DFT results

Compound & Space group & Case & Functional & Remark & Result & experiment \\
\hline
TiPt$_6$Pd & P4/mmm & at 10 GPa & r2SCAN & without LO-TO splitting & highest Γ-point phonon frequency 216 cm^-1 & - \\
calcium metatantalate & C2/m & - & PBEsol & - & static dielectric constant 13.5 & CaTa2O6 (phase not stated): static permittivity 21.2 (ceramic, microwave frequency) \\
rhombohedral Ga2As2STe5 & R3m & - & rVV10 & without LO-TO splitting & highest Γ-point phonon frequency 221 cm^-1 & - \\
Ti$_4$Pt$_4$PbSi$_3$ & I-42m & - & r2SCAN & doubtful & CBM effective mass 0.66 m₀ & - \\
KNa2ZnH5 & Immm & - & r2SCAN & - & min. optical phonon freq. at Γ (imag. as negative) 83.41 cm^-1; ε$_∞$ (isotropic average) 3.812; mean long-wavelength refractive index 1.952 & - \\
AsAt$_3$ & R-3 & at 3 GPa & LDA & - & calculated electronic band gap 1.25 eV & - \\
ordered Cd$_{0.75}$Zn$_{0.25}$Se$_{0.5}$Te$_{0.5}$ & Amm2 & - & MN15-L & - & harmonic average of the effective mass of holes over crystal directions 0.226 m₀ & - \\
V$_2$Pt$_3$Zn & P4/mmm & - & PBEsol & - & mean atomic volume 13.9 Å³ per atom & - \\
Pb$_2$FeO$_2$F$_2$ & I4/mmm & - & r2SCAN & without LO-TO splitting & highest Γ-point phonon frequency 441 cm^-1 & - \\
Mg3ZnO4 & Cmmm & - & AM05 & - & mean atomic volume 9.6 Å³ per atom & - \\
HfTaMo$_2$ & P4/mmm & - & PBEsol & - & formation energy from the elements -0.08 eV/atom & - \\
BaPtCdSn$_2$ & Imm2 & - & HSE06 & - & average DOS within approximately ±0.2 eV of the Fermi level 0.380 states/eV per atom & - \\